Computed values

crystal  symmetry  system  functional  remark  result  lab value
Sr24Ca7PbO32  R3m  -  PBE0  -  volume 16 Å³/atom  -
Au3Bi4Tm3  I-43d, #220  -  r2SCAN  -  formation energy -0.7 eV/atom  -
C2OZr8  C2/m, #12  -  r2SCAN  -  formation energy -0.9 eV/atom  -
O4Sr2Tc  I4/mmm, #139  -  r²SCAN+rVV10  -  net magnetic moment 0.0 μB/atom  -
O11Sr4V4  Pm, #6  -  HSE06  -  largest atomic moment 1.43 μB; magnetisation 0.00 T; lead of parallel spins over the best other order -14 meV per magnetic atom  -
Ag2MgSe4Sn  I-42m, #121  -  r2SCAN  -  energy of the cheapest swap of two unlike atoms 0.15 eV  -
inverse trirutile Mn2O6Te  P4_2/mnm, #136  -  r2SCAN  -  largest atomic moment 3.32 μB; magnetisation 0.00 T; lead of parallel spins over the best other order -39 meV per magnetic atom  -
Cs2GeTe3  Cmc2_1, #36  -  r²SCAN+rVV10  -  net magnetic moment 0.0 μB/atom  -
MgO8Pa3  Pm-3m, #221  -  HSE06  -  density 9.33 g/cm³; energy above competing phases 10 meV/atom  -
La3InTe6  Cmc21  neutral In vacancy  r2SCAN  -  change of the net moment by a vacancy 0.53 μB  -
Pd72Si23W  P1, #1  -  PBEsol  -  density 10.31 g/cm³; energy above competing phases 18 meV/atom; states at Fermi level 0.25 per eV per atom  -
BaGe2P2  P4_2mc, #105  -  HSE06 with spin-orbit coupling where it matters, at 300 K  -  density-of-states mass of the holes in HSE06 0.33 mₑ  -
cubic O3SrTi  -  interstitial nickel atom  r²SCAN, against HSE06's band edges  -  defect's deepest level, from the nearer band edge 0.89 eV  -
Ba2CaO6Se  Fm-3m, #225  (100) surface  r2SCAN  -  surface energy 1.0 J/m2  -
Al3FeSi2  Pbcn, #60  interstitial oxygen atom  PBEsol  -  binding energy of one added O atom 3.20 eV; volume that one added O atom takes up 6.3 Å³; change of the cell's net moment with one O atom added 0.00 μB  -
NiW  P2_1/m, #11  (010) surface, without spin polarization  r2SCAN  -  surface energy 3.0 J/m2  -
normal spinel CoGa2O4  -  gap: HSE06, wavelength: 589, thickness: 500  r²SCAN with independent particles and HSE06's gap, where absorption reaches 1 per μm  by direct transitions alone, 0.49 eV above the indirect gap  photon energy at which absorption reaches 1 per μm 4.06 eV  -
NiIrF6  R-3  -  r2SCAN  -  volume 12 Å³/atom  -
ThCr2Si2-type LaCo2Si2  I4/mmm  -  r2SCAN  -  formation energy -0.7 eV/atom  -
Fe3Si2Tm  P6/mmm, #191  -  r2SCAN  -  mean energy of a set of vacancies 2.46 eV  -
Br4LiSc  P2/c, #13  -  HSE06  -  calculated band gap 4.2 eV  -
BaCaSb4  Pm, #6  -  r²SCAN+rVV10  -  net magnetic moment 0.0 μB/atom  -
Ge4Ni7  Imm2, #44  -  r2SCAN  -  bulk modulus 179 GPa  -
B4Ir4Y  P4_2/nmc, #137  (001) surface  RPBE  -  adsorption energy of OH by RPBE -1.26 eV  -
Ba3InO  Pm-3m, #221  -  r2SCAN  -  volume 33 Å³/atom  -
YFe10Si2  C2/m  -  r2SCAN  -  net magnetic moment 1.9 μB/atom  YFe10Si2 (ThMn12 type, I4/mmm): saturation moment per atom 1.004 μB (293 K)
GeHfO4  I4_1/a, #88  -  r2SCAN  -  net magnetic moment 0.0 μB/atom  -
Al3CHf3  Fd-3m, #227  -  r2SCAN  -  density 9.10 g/cm³; energy above competing phases 84 meV/atom; cohesive energy 5.94 eV/atom; states at Fermi level 0.66 per eV per atom  -
Ag2BeGeS4  I-4, #82  -  r²SCANh  -  formation energy -0.6 eV/atom  -
Hf2SbSc  I-4, #82  -  r²SCAN+rVV10  -  volume 22 Å³/atom  -
rutile CoF2  -  ion: F, by: vacancy, directions: 3  a search for hops corrected in HSE06 (with a learned potential, which alone relaxed some or all structures)  -  migration barrier for F by vacancies in all three directions, by HSE06 0.59 eV  -
α-AlBaCaF7  -  -  r²SCAN+rVV10  -  net magnetic moment 0.0 μB/atom  -